DFT results

Task: estimate the GGA-PBEsol result for randomly distributed substitutional Ti on Ta sites in elemental tantalum (Ta) (Im-3m) (concentration of 25.0 per 100 host sites).
Answer: minimum interatomic distance r_min for Ti-Ti pairs 2.78 angstrom, minimum interatomic distance r_min for Ti-Ta pairs 2.77 angstrom and minimum interatomic distance r_min for Ta-Ta pairs 2.76 angstrom

Task: estimate the GGA-PBEsol result for randomly distributed substitutional Ti on Al sites in Al2Ti (Cmmm) (defect concentration 9% on the Al sublattice, 6.2 per 100 sites overall, FM starting configuration) (remark: relaxed without spin).
Answer: minimum interatomic distance r_min for Ti-Ti pairs 2.68 angstrom, minimum interatomic distance r_min for Ti-Al pairs 2.69 angstrom and minimum interatomic distance r_min for Al-Al pairs 2.69 angstrom